We ran r2SCAN meta-GGA on BiIn2Cu2Co2Sb (Pm, monoclinic) and found that its bulk modulus B0 is 106 GPa.
When the neutral Y_i defect in InY5Se4 (I4/m, tetragonal) (30-atom cell) is calculated with r2SCAN meta-GGA, the maximum host-atom displacement is 1.153 Å.
We ran BEEF-vdW on the (110) surface of TiAu2Cu (P4/mmm) (4.2 Å film) (remark: doubtful) and found that its net magnetic moment μ is 0.27 Bohr magnetons per atom.
When a (100) slab of HgSn2S3 (I4/mmm, tetragonal) (3.9 Å film) is calculated with r2SCAN+SOC, the ionisation energy is 5.69 eV.
When the In_Sn defect in SnPt6Ti (P4/mmm, tetragonal) (1 in 4) is calculated with r2SCAN meta-GGA, the energy of substitution is -0.57 eV.
We ran TASK on PtAsN (P213, cubic) and found that its harmonic average of the effective mass of holes over crystal directions is 0.382 m_0.
We ran DFT (PBEsol) on the As_Pd defect in NiPdGe (P4/nmm, tetragonal) (1 in 8) and found that its energy of substitution is 2.31 eV.
We ran r2SCAN meta-GGA on the neutral V_Zn defect (14-fold site) in Zn9Cu3Mg (P-1, triclinic) (26-atom cell) and found that its average displacement of first-nearest-neighbor atoms away from the defect site is -0.029 Å and its maximum host-atom displacement is 0.193 Å.